First-principles data

[RPBE on r2SCAN geometries] substitutional Cu on the Zr site in amorphous Zr₆₁Ni₃₉, mean of the per-site values (remark: not checked against measurements; a learned potential made the glass; only 2 sites gave a value): site-substitution energy against elemental bulk Cu and Zr = 0.65 eV
[rev-vdW-DF2] bond-breaking step that turns adsorbed CH₃CH into adsorbed CH₂CH plus hydrogen adatom on Al/Co-terminated CoAl(110): breaking C-H bond distance at the TS = 1.50 Å, imaginary frequency of the transition state (magnitude, rigid slab) = 780 cm⁻¹, Bader charge on the adsorbate in the transition state (net) = -0.81 e, ZPVE correction to the forward barrier height = -0.05 eV
[r2SCAN] ZnO (space group P6_3mc) doped with 8.8×10²⁰ cm⁻³ of Zr replacing 2.08% of the Zn atoms, regularly spaced neutral dopants, constrained to the pristine r2SCAN cell, no SO coupling (remark: the same calculation in HSE06 missed its lab check): Fermi level position with respect to the valence band edge (E_F − E_v) = 2.653 eV, blue shift of the absorption edge = 1.598 eV, m*_opt (electrons) = 0.531 mₑ, unscreened plasma frequency = 2.14 eV
[transition-state theory on rev-vdW-DF2//r2SCAN+rVV10] bare W(110), reaction Si(OH)(OtBu)3 → Si(OH)(OtBu)2* + OtBu* (Si(OH)(OtBu)3 = tris(tert-butoxy)(hydroxy)silane), 1.13 nm² cell, gas at 10 Pa (remark: this method missed its lab check on sticking probabilities; crowded by its periodic images; the adsorbed molecule has a nearly broken bond; with estimated vibrations): log10(r_net / s⁻¹) per site at 150 °C, competing reactions neglected = 4.2, log10(r_net / s⁻¹) per site at 250 °C, competing reactions neglected = 4.2, log10(r_net / s⁻¹) per site at 350 °C, competing reactions neglected = 4.1, log10(r_net / s⁻¹) per site at 450 °C, competing reactions neglected = 3.2
[PBEsol ΔSCF on r2SCAN+rVV10 geometries] (110) surface of molybdenum with a 2×1 superstructure of oxygen in threefold hollows at half-monolayer coverage, surface Mo atom (bonded to 2 O and 10 Mo, and to Cl of the adsorbate; 1.1 Å below the adsorbate-free surface's top heavy atom; one of 2 alike) beside intact adsorbed TaCl5, adsorbate coverage of 0.89 per nm² (remark: its lab check passed, but had no case like this; at best metastable, as a reacted form is lower): Mo 3d5/2 XPS peak position on a Fermi-referenced binding-energy scale calibrated with one measured line = 228.26 eV, ΔBE(Mo 3d5/2) vs. the substrate peak = 0.37 eV
[HSE06-D3(BJ)//r2SCAN+rVV10] H-covered 4H-SiC(0001), reaction NH3(g) + H* → NH2* + H2(g) (exchange with a surface group; the two bonds swap partners) at a surface Si atom, 0.98 nm² simulation cell (remark: not checked against measurements): ΔE‡ (from the adsorbed state) = 1.37 eV, E_TS − E(separated reactants) = 1.24 eV, barrier for the back reaction of the adsorbed products = 1.76 eV, overall barrier height, largest energy difference between any state and a later, higher one, counting desorption = 1.37 eV
[RPBE] CuAl in C2/m, interstitial Cu, cell with β = 125° (remark: the same calculation in r2SCAN missed its lab check on diffusion in compounds; the path runs obliquely to this direction): migration barrier along the a axis = 1.32 eV, activation energy for diffusion along a (formation + migration), stoichiometric crystal at 300 °C = 1.79 eV, migration barrier along c = 1.32 eV, defect formation energy plus migration barrier along the c axis, stoichiometric crystal at 300 °C = 1.79 eV
[PBEsol] perovskite SrTiO₃ supercell of 8 formula units with 1 Ti replaced by Ga and another 1 by Ta, lowest arrangement found, stress-free, space group R3, pseudocubic axes a ≤ b ≤ c (remark: not checked against measurements; functionals disagree on whether it's polar; the cell is polar, so this may be a frozen ferroelectric's response; omits the quantum motion that keeps real SrTiO3 non-polar; includes local shifts around the defects): P_ionic from formal oxidation states = 9.0 μC/cm²